First-principles data

According to r2SCAN + transition-state theory with r2SCAN vibrations, the nickel vacancy at the silicon-terminated (101) face of NiSi in the MnP structure (top atoms shifted to the lowest form found in the cut's own cell) (remark: this method missed its lab check on pure metals' adatoms; a lower path may exist; may depend on the cell's size; this form of the face wouldn't be stable in equilibrium) has a decimal logarithm of the defect diffusivity in cm²/s for surface migration across [010] at 300 °C of -21.1.
According to PBEsol + transition-state theory with r2SCAN vibrations, the Al adatom on Al/Nb-terminated D022 Al3Nb(112) (ideal cut) (remark: the same calculation in r2SCAN missed its lab check on pure metals' adatoms; uses lower magnetic states in which it wasn't relaxed) has a log10 of the defect diffusivity along [111̄] in cm²/s at 300 °C of -4.2, a lg(δD) for surface mass transport parallel to [111̄], δD in cm³/s, T = 100 °C, stoichiometric crystal of -23.2, a lg(δD) for surface mass transport parallel to [111̄], δD in cm³/s, T = 300 °C, stoichiometric crystal of -18.5 and a lg(δD) for surface mass transport parallel to [111̄], δD in cm³/s, T = 400 °C, stoichiometric crystal of -17.2.
At the RPBE + transition-state theory with r2SCAN vibrations level, Pd on Si's site paired with one Si vacancy in PdSi [Pnma] (remark: the same calculation in r2SCAN missed its lab check on diffusion in compounds; a lower path may exist) shows a lg D of the migrating defect in the [001] direction (c axis), D in cm² s⁻¹, 300 °C of -10.4.
At the PBEsol + transition-state theory with r2SCAN vibrations level, Ru on Si's site paired with one Si vacancy in Ru2Si [Pnma] (remark: the same calculation in r2SCAN missed its lab check on diffusion in compounds; its lowest form is Ru vacancy plus 2 × Ru on Si's site; a lower path may exist) shows a lg D of the migrating defect in the [001] direction (c axis), D in cm² s⁻¹, 300 °C of -33.5.
According to RPBE + transition-state theory with r2SCAN vibrations, a Hf vacancy defect in orthorhombic HfSi₂ [Cmcm, no. 63] (remark: the same calculation in r2SCAN missed its lab check on diffusion in compounds; a lower path may exist) has a log10 Dd ∥ a (defect diffusivity in cm²/s, T = 300 °C) of -45.0.
According to PBEsol + transition-state theory with r2SCAN vibrations, substitutional Si on the Ni sublattice paired with a single Ni vacancy in orthorhombic Ni₂Si [Pnma, no. 62] (remark: the same calculation in r2SCAN missed its lab check on diffusion in compounds) has a log10 Dd ∥ a (defect diffusivity in cm²/s, T = 300 °C) of -14.7.
At the RPBE + transition-state theory with r2SCAN vibrations level, the Al self-interstitial in tetragonal Al₃Ti [I4/mmm, no. 139] (D022 structure) (remark: the same calculation in r2SCAN missed its lab check on diffusion in compounds) shows a log10 D_defect (cm²/s) at 300 °C, in-plane (⊥ c) of -10.6.
According to r2SCAN + transition-state theory with r2SCAN vibrations, an adsorbed Si atom on Si-terminated LaSi₂(101) (ThSi₂ structure) (top atoms shifted to the lowest form found in the cut's own cell) (remark: this method missed its lab check on pure metals' adatoms; a lower path may exist) has a decimal logarithm of the defect diffusivity in cm²/s for surface migration across [010] at 300 °C of -10.4, a log10 of the surface mass-transport diffusivity δD (cm³/s) at 100 °C across [010], stoichiometric crystal of -27.3, a log10 of the surface mass-transport diffusivity δD (cm³/s) at 300 °C across [010], stoichiometric crystal of -20.6 and a log10 of the surface mass-transport diffusivity δD (cm³/s) at 400 °C across [010], stoichiometric crystal of -18.8.
At the PBEsol + transition-state theory with r2SCAN vibrations level, the Si vacancy on Si-terminated C40 NbSi2(10-10) (top atoms shifted to the lowest form found in the cut's own cell) (remark: the same calculation in r2SCAN missed its lab check on pure metals' adatoms) shows a decimal logarithm of the defect diffusivity in cm²/s for surface migration across [010] at 300 °C of -21.7, a log10 of the surface mass-transport diffusivity δD (cm³/s) at 100 °C across [010], stoichiometric crystal of -44.0, a log10 of the surface mass-transport diffusivity δD (cm³/s) at 300 °C across [010], stoichiometric crystal of -31.7 and a log10 of the surface mass-transport diffusivity δD (cm³/s) at 400 °C across [010], stoichiometric crystal of -28.3.
At the PBEsol + transition-state theory with r2SCAN vibrations level, substitutional Cu on the Al sublattice paired with a single Al vacancy in orthorhombic Cu₃Al [Pmmn, no. 59] (with the a axis shorter than b) (remark: the same calculation in r2SCAN missed its lab check on diffusion in compounds; its lowest form is Cu vacancy plus 2 × Cu on Al's site) shows a log10 Dd ∥ a (defect diffusivity in cm²/s, T = 300 °C) of -11.7.
At the RPBE + transition-state theory with r2SCAN vibrations level, interstitial Al in Mo3Al [Pm-3n] (remark: the same calculation in r2SCAN missed its lab check on diffusion in compounds) shows a log10 of the defect diffusion coefficient in cm²/s at 300 °C of -6.3.
At the r2SCAN + transition-state theory with r2SCAN vibrations level, paired Al and V vacancies in tetragonal Al₃V [I4/mmm, no. 139] (D022 structure) (remark: this method missed its lab check on diffusion in compounds; a lower path may exist; uses lower magnetic states in which it wasn't relaxed) shows a log10 D_defect (cm²/s) at 300 °C, in-plane (⊥ c) of -18.5.
At the r2SCAN + transition-state theory with r2SCAN vibrations level, the Hf vacancy on the Hf/Si-terminated (001) surface of FeB-type HfSi (ideal cut, lowest-energy termination) (remark: this method missed its lab check on pure metals' adatoms; a lower path may exist; uses lower magnetic states in which it wasn't relaxed; this ideal face wouldn't be stable in equilibrium) shows a decimal logarithm of the defect diffusivity in cm²/s for surface migration across [010] at 300 °C of -32.8, a log10 of the surface mass-transport diffusivity δD (cm³/s) at 100 °C across [010], stoichiometric crystal of -67.1, a log10 of the surface mass-transport diffusivity δD (cm³/s) at 300 °C across [010], stoichiometric crystal of -46.6 and a log10 of the surface mass-transport diffusivity δD (cm³/s) at 400 °C across [010], stoichiometric crystal of -41.0.
According to PBEsol + transition-state theory with r2SCAN vibrations, Rh vacancy in RhSi [Pnma] (remark: the same calculation in r2SCAN missed its lab check on diffusion in compounds; a lower path may exist) has a lg D of the migrating defect in the [001] direction (c axis), D in cm² s⁻¹, 300 °C of -28.9.
At the RPBE + transition-state theory with r2SCAN vibrations level, the Ni adatom on Ni/Si-terminated fluorite NiSi2(331) (ideal cut, lowest-energy termination) (remark: the same calculation in r2SCAN missed its lab check on pure metals' adatoms; a lower path may exist; this ideal face wouldn't be stable in equilibrium) shows a log10 of the defect diffusivity along [1̄10] in cm²/s at 300 °C of -13.9.
According to RPBE + transition-state theory with r2SCAN vibrations, the Si adatom on the Ca-terminated CaSi(010) surface (CrB structure) (ideal cut, lowest-energy termination) (remark: the same calculation in r2SCAN missed its lab check on pure metals' adatoms) has a log10 of the defect diffusivity along [001] in cm²/s at 300 °C of -12.2, a lg(δD) for surface mass transport parallel to [001], δD in cm³/s, T = 100 °C, stoichiometric crystal of -30.0, a lg(δD) for surface mass transport parallel to [001], δD in cm³/s, T = 300 °C, stoichiometric crystal of -22.5 and a lg(δD) for surface mass transport parallel to [001], δD in cm³/s, T = 400 °C, stoichiometric crystal of -20.4.